Calculated properties

a NiAs-type MnSe(20-21) slab [P6<sub>3</sub>/mmc, No. 194] was studied in r2SCAN meta-GGA, where its surface energy equals 0.60 J/m².

hexagonal ZrO [P-62m] was studied in r2SCAN meta-GGA, where its bulk modulus equals 211 GPa.

Within r2SCAN meta-GGA, orthorhombic NTi<sub>4</sub> [Cmmm, No. 65] is found to have an average volume per atom of 14.6 Å³ per atom.

Within r2SCAN meta-GGA, orthorhombic HfMnMo [Imma, No. 74] is found to have an average volume per atom of 16.5 Å³ per atom.

Within r2SCAN meta-GGA, rhombohedral ordered In<sub>0.5</sub>Ga<sub>0.5</sub>As<sub>0.5</sub>P<sub>0.5</sub> [R3m, No. 160] is found to have a magnetization M of 0.00 μB/atom.

orthorhombic AlHfMo [Amm2, No. 38] was studied in derived from VASP (r2SCAN) and from the RPA on formation and cohesion (on r2SCAN's orbitals), where its unsigned error in the DFT E<sub>form</sub> relative to RPA equals 0.057 eV per atom.

orthorhombic BaH<sub>4</sub>Mg [Cmcm, No. 63] was studied in r2SCAN meta-GGA, where its magnetization M equals 0.00 μB/atom.

Within r2SCAN meta-GGA, trigonal CdO<sub>6</sub>Sb<sub>2</sub> [P-31m, No. 162] is found to have a formation energy from the elements of -1.54 eV per atom.

rhombohedral In<sub>4</sub>Pt<sub>3</sub> [R-3m, No. 166] was studied in r2SCAN meta-GGA, where its magnetization M equals 0.00 μB/atom.

Within r2SCAN meta-GGA, a triclinic Al<sub>2</sub>Fe<sub>3</sub>Si<sub>3</sub>(1 0 -2) slab [P-1, No. 2] (spin polarization neglected) is found to have a surface energy of 2.10 J/m².

orthorhombic CrO<sub>6</sub>WY [Pna2<sub>1</sub>, No. 33] was studied in r2SCAN meta-GGA, where its shear modulus equals 99 GPa and its elastic modulus (E) equals 251 GPa.

Within r2SCAN meta-GGA, orthorhombic BaSi<sub>2</sub> is found to have a formation energy from the elements of -0.46 eV per atom. Experiment gives it a formation enthalpy of -36.6 kcal/mol (298 K).